r2SCAN meta-GGA predicts that intermetallic LiLa$_2$Al$_3$ [#194] has a density of 4.43 g/cm³, an energy above competing phases of 13 meV/atom, a cohesive energy of 3.78 eV/atom and a states at Fermi level of 0.61 per eV per atom. r2SCAN meta-GGA predicts that BaTc4Sb12 [Im-3] has a density of 7.67 g/cm³, a cohesive energy of 3.55 eV/atom and a states at Fermi level of 0.72 per eV per atom. DFT (PBE) predicts that half-Heusler LaAuPb has a density of 10.11 g/cm³, an energy above competing phases of -77 meV/atom, a cohesive energy of 4.16 eV/atom and a states at Fermi level of 0.02 per eV per atom. r2SCAN+rVV10 gives LiPbBrF$_2$ [#99] a density of 5.78 g/cm³, an energy above competing phases of 92 meV/atom and a cohesive energy of 3.91 eV/atom. r2SCAN meta-GGA predicts that uranium nitride (U$_3$N$_5$) [#166] has a density of 12.42 g/cm³, a cohesive energy of 6.65 eV/atom and a states at Fermi level of 0.57 per eV per atom. r2SCAN meta-GGA predicts that sodium lithium aluminum fluoride (Na$_2$LiAlF$_6$) [#14] has a density of 3.12 g/cm³, an energy above competing phases of 0 meV/atom and a cohesive energy of 4.70 eV/atom. r2SCAN meta-GGA predicts that 1T-chromium ditelluride [#164] has a density of 6.33 g/cm³, an energy above competing phases of 22 meV/atom, a cohesive energy of 3.04 eV/atom and a states at Fermi level of 0.45 per eV per atom. r2SCAN meta-GGA gives hafnium molybdenum antimonide (HfMoSb$_4$) [#8] a density of 9.12 g/cm³, an energy above competing phases of -5 meV/atom, a cohesive energy of 3.93 eV/atom and a states at Fermi level of 0.07 per eV per atom. r2SCAN+rVV10 gives Ba$_2$AsI$_2$ [#12] a density of 4.48 g/cm³ and a cohesive energy of 3.79 eV/atom. r2SCAN+D4 gives Ge$_3$SbTe$_2$ [#160] a density of 5.87 g/cm³, an energy above competing phases of 65 meV/atom and a states at Fermi level of 0.08 per eV per atom. r2SCAN meta-GGA gives radium barium hafnium oxide (RaBaHf$_2$O$_6$) [#225] a density of 9.16 g/cm³, an energy above competing phases of 2 meV/atom and a cohesive energy of 6.94 eV/atom. r2SCAN meta-GGA predicts that intermetallic Rb$_2$Au$_2$Zn [#63] has a density of 6.35 g/cm³, a cohesive energy of 2.21 eV/atom and a states at Fermi level of 0.03 per eV per atom. r2SCAN+U+rVV10 predicts that silver copper vanadium fluoride (Ag$_2$CuV$_2$F$_{14}$) [#4] has a density of 4.49 g/cm³ and an energy above competing phases of 19 meV/atom. r2SCAN+rVV10 predicts that Rb2AgSbTe4 [Fddd] has a density of 5.09 g/cm³, a cohesive energy of 2.76 eV/atom and a states at Fermi level of 0.017 per eV per atom. r2SCAN+U gives rubidium cobalt chloride (Rb$_2$CoCl$_6$) [#225] a density of 3.10 g/cm³, an energy above competing phases of 106 meV/atom and a states at Fermi level of 0.70 per eV per atom. r2SCAN+rVV10 gives Bi2AlI5 [P21/m] a density of 5.38 g/cm³, an energy above competing phases of 37 meV/atom and a cohesive energy of 2.51 eV/atom.